DFT results

We ran LAK on neutral Al_{Y} in D019 yttrium trialuminide (24-site supercell) and found that its D(E) averaged from about 0.4 eV below to about 0.4 eV above EF is 0.317 states/eV per atom.

We ran PET-OMat-S (machine-learned potential) on Sc4AlInN6 (C2) and found that its volume per atom is 11.3 Å^3/atom.

When the (1 0 0) t-hafnium(IV) oxide surface (5.4 Å slab) is calculated with DFT (PBEsol), the surface formation energy is 1.90 J/m2.

When Al₂GaInSe₆ (P1) is calculated with MACE-MPA-0 (machine-learned potential), the bulk modulus B0 is 29 GPa.

We ran DFT (LDA) on Ga substituting for Sn in SnGeBr2I2 (P2/m) (1 in 4) (remark: doubtful: it includes the strain energy of another functional's geometry) and found that its energy of substitution is 0.65 eV.

When a neutral vanadium antisite on the iron site in VFe₃Li₂O₈ (P6₃mc) (28-site supercell) is calculated with DFT (PBEsol) (remark: doubtful), the D(E) averaged from about 0.4 eV below to about 0.4 eV above EF is 0.519 states/eV per atom, the electron spin polarization in an energy window around EF is -77.17 %, the net spin magnetic moment per cell is 3 Bohr magnetons and the maximum local spin moment is 1.080 Bohr magnetons.

Experiment gives SnS2 (P-3m1) an electron affinity of 4.16 eV (single crystal, 300 K, slight surface contamination, possible band bending, XPS and IPES). We ran PBE+D3 on a sheet of 2H-SnS2 (P-3m1) (4 layers) and found that its electron affinity is 5.22 eV.

When IrK₄O₄ (I4/m) is calculated with r2SCAN+D3(BJ)-ATM (remark: doubtful: it includes the strain energy of another functional's geometry), the ΔEf is -1.43 eV per atom.

When GaAl₃In₄S₃Se₅ (Pm) is calculated with DFT (LDA), the hole eff. mass (directional harmonic avg.) is 0.257 mₑ and the enthalpy of mixing ΔH_mix from the Pm end members In₄Ga₄S₃Se₅ and In₄Al₄S₃Se₅ is -11.85 meV/atom.

When the (010) surface of Sn3SiGe2C6 (Cm) (5.1 Å film) is calculated with DFT (PBE), the vacuum work function is 4.81 eV.

We ran DFT (r2SCAN) on the (110) surface of Nb2WCrN2 (P4mm) (6.5 Å film) (remark: doubtful) and found that its surface formation energy is 2.50 J/m2.

When the (110) surface of zinc-blende GaN (F-43m) (11.3 Å film) is calculated with DFT (LDA) (remark: doubtful: it includes the strain energy of another functional's geometry), the surface formation energy is 2.12 J/m2.